DFT results

Li6NCl3 (I4/m) by PBEsol+D3(BJ) => mean electron effective mass 0.41 electron masses
GeSiO4 (Pmn2_1), shear strain of +3% between the [001] and [100] directions by r2SCAN => mean electron effective mass 0.40 electron masses
SI2 (P42/mnm) by rev-vdW-DF2 => mean electron effective mass 0.38 electron masses
Na3RbF4 (Imma), Imma atomic arrangement with 50% mixed pairs by MS2 => mean electron effective mass 0.56 electron masses
MgLaLuO4 (I4mm) by r2SCAN => mean electron effective mass 0.55 electron masses
Na2S3 (Cmc2_1) by r2SCAN+D3(BJ) => mean electron effective mass 0.52 electron masses
MgCd2Zn3Se6 (P31m), ε_[1-100] = +2.4%, uniaxial by PBE+U => mean electron effective mass 0.13 electron masses
YScInN3 (I4mm), ε_biax = -1% in the (100) plane by PBEsol (remark: doubtful) => mean electron effective mass 0.27 electron masses
SiO2 (Ima2), +2% biaxial strain in the (001) plane, other dimensions held by PBEsol => mean electron effective mass 0.61 electron masses [expt.: SiO2 (amorphous): electron mass 0.5 m_e (film, tunnelling effective mass, thermally grown thin oxide, Fowler-Nordheim tunnelling)]
Sc2AlGaN4 (P3m1), ε_[1-100] = -2.4%, uniaxial by PBEsol => mean electron effective mass 0.29 electron masses
TiSiC2 (P63mc), -1.5% biaxial strain in the (0001) plane by PBE => mean electron effective mass 0.35 electron masses
BaCaHf2O6 (P4/mmm), 10 GPa by r2SCAN => mean electron effective mass 0.48 electron masses
ScIn2N3 (P3m1) by LDA => mean electron effective mass 0.14 electron masses
Y2ScInN4 (Cm), ε_[100] = -1.5%, uniaxial by LDA => mean electron effective mass 0.36 electron masses
Li5SbO5 (C2/m) by r2SCAN => mean electron effective mass 0.56 electron masses
LiAuTe (Fddd) by PBE => mean electron effective mass 0.38 electron masses
HfSiC2 (Cm) by GLLB-SC (remark: doubtful) => mean electron effective mass 0.91 electron masses
AlIn2GaN4 (Cm), shear strain of +2.25% between the [010] and [100] directions by TPSS => mean electron effective mass 0.09 electron masses
MgCl2 (P42/mnm), +2% biaxial strain in the (001) plane, other dimensions held by PBE+D3 => mean electron effective mass 0.36 electron masses
Sr2PbTiO6 (P4mm) by PBE => mean electron effective mass 0.34 electron masses
Pb2ScTaO6 (P4/mmm) by PBEsol (remark: doubtful) => mean electron effective mass 0.43 electron masses
Ba2CaTi3O9 (Cmmm), shear strain of +2.4% between the [001] and [100] directions by PBEsol (remark: doubtful: the result may have an error that comes from the set-up or the analysis) => mean electron effective mass 0.56 electron masses
Ge3Si3N8 (R3) by LDA => mean electron effective mass 0.49 electron masses
MgCd4S4Se (I-4m2) by LDA => mean electron effective mass 0.13 electron masses
W4S3Se5 (P3m1) by r2SCAN+D3(BJ) => mean electron effective mass 0.41 electron masses
LiGaBr4 (Cmmm) by PBE+D3(BJ) => mean electron effective mass 0.27 electron masses
In2GaAl3P6 (P-4m2) by r2SCAN (remark: doubtful) => mean electron effective mass 0.32 electron masses
ZrGe2O6 (C222) by PBEsol => mean electron effective mass 0.83 electron masses
Rb4Au6S5 (P31m) by PBEsol => mean electron effective mass 0.60 electron masses
In2GaAlS5O (Cm), ε_[010] = -2.4%, uniaxial by PBEsol => mean electron effective mass 0.19 electron masses
altaite (PbTe) by PBEsol => mean electron effective mass 0.12 electron masses [expt.: electron mass 0.22 m_e (cubic, 298 K)]
Ag3VO4 (P-1), +1% biaxial strain in the (001) plane by PBEsol (remark: doubtful: it relaxed to a cell whose proportions differ from the given one's by over 8%) => mean electron effective mass 1.25 electron masses